Computed values

bare amorphous Al$_{2}$O$_{3}$ substrate, F atom (in F5W; bonded to W, and to Al of the surface; F-W 2.00 Å, F-surface Al 1.99 Å) of reacted WF6 (split into F5W (on Al and O) and F (on Al)), adsorbate coverage of 0.90 per nm² by HSE06 ΔSCF on r²SCAN+rVV10 geometries (remark: not checked against measurements; one small patch, and a learned potential made the glass; other products may be lower; less sure, as electrons probably drifted into a level that the hole pulls down) → F 1s XPS chemical shift referenced to the F atom bonded to W in the free WF$_{6}$ molecule -1.86 eV
a shorted capacitor of polar (Pca21) Hf0.5Zr0.5O2 (001) between Mo(110) electrodes, 8 cation planes thick, ordered alloy, bcc Mo strained to fit the film, abrupt single-domain model, polarization counted from cubic fluorite, with Zr in place of all the outermost cations at its top interface, polarized away from the top interface, planes counted from the interface that the polarization points away from by r²SCAN+rVV10 (remark: not checked against measurements) → out-of-plane polar cation–anion displacement δ$_{z}$ in cation plane 2 0.26 angstrom, out-of-plane polar cation–anion displacement δ$_{z}$ in cation plane 3 0.27 angstrom, out-of-plane polar cation–anion displacement δ$_{z}$ in cation plane 4 0.28 angstrom, out-of-plane polar cation–anion displacement δ$_{z}$ in cation plane 5 0.28 angstrom, out-of-plane polar cation–anion displacement δ$_{z}$ in cation plane 6 0.28 angstrom, out-of-plane polar cation–anion displacement δ$_{z}$ in cation plane 7 0.27 angstrom
V_N near the Al$_{2}$O$_{3}$/Al$_{0.25}$Ga$_{0.75}$N(0001) interface, in Al$_{0.25}$Ga$_{0.75}$N, 6.1 Å from interface 2 (Al$_{0.25}$Ga$_{0.75}$N (000-1), N face, against Al$_{2}$O$_{3}$), 4 Ga neighbours by HSE06 hybrid DFT (remark: one site in one model; this method missed its lab check) → thermodynamic charge-state transition energy (+1/-1) from the valence band top of Al$_{0.25}$Ga$_{0.75}$N 3.38 eV, CTL (+1/-1) depth below the Al$_{0.25}$Ga$_{0.75}$N CBM 0.34 eV, +1/-1 CTL referenced to the VBM of amorphous Al$_{2}$O$_{3}$ 4.43 eV, trap depth below the conduction band of amorphous Al$_{2}$O$_{3}$, +1/-1 transition 1.01 eV
ordered Ga$_{0.75}$Al$_{0.25}$P in P-43m, point defect Pt$_{\mathrm{i}}$, chemically ordered alloy by G₀W₀@r²SCAN + r²SCAN relaxation energies (remark: a lower state may be missing; spin-orbit coupling matters here, and is left out; less sure for a partly filled d or f shell; a charge may not be stable; not converged with the cell's size; not checked against measurements) → (+/2+) level relative to the valence band maximum 0.10 eV
In$_{2}$O$_{3}$ in the amorphous phase, O atom (bonded to 4 In at 2.09 to 2.39 Å), quenched structure 6, no defects by HSE06 on r²SCAN geometries (remark: such values missed their lab check; a learned potential made the glass) → ¹⁷O quadrupolar coupling constant C_Q 2.79 MHz
Al on Si's site near the interface of SiO2 on the polar faces of 4H-SiC, 1.3 Å into the amorphous SiO2 from interface 2, the C face, (000-1), of 4H-SiC against SiO2, at a site bonded to 1 C + 3 O by HISS (remark: one site in one model; the same calculation in HSE06 missed its lab check) → ε(+1/0) − E$_{VBM}$, 4H-SiC 0.37 eV, ε(0/-1) − E$_{VBM}$, 4H-SiC 0.67 eV
amorphous Ga-Zn-O with Ga:Zn = 2:1, O atom (bonded to 2 Ga and 1 Zn; to 1 Ga and 2 Zn without the defect; 1.83 Å from the defect) at an O vacancy holding one H (charge -1; as H on metal; the missing O was bonded to 2 Ga and 1 Zn; nearest metals Zn at 1.8 Å, Ga at 1.8 Å, Ga at 2.4 Å, Ga at 3.0 Å and Ga at 3.2 Å) by HSE06 on r²SCAN geometries (remark: such values missed their lab check; a learned potential made the glass; it may ionize in a larger cell; metals trap two of the electrons) → ¹⁷O quadrupolar coupling constant C_Q 3.32 MHz
stannous oxide (SnO) in P4/nmm, litharge structure, in tension along [001], other stresses relaxed by r²SCAN+rVV10 → smallest Christoffel matrix eigenvalue ρv² over all directions at 11.2% tensile strain 2.2 GPa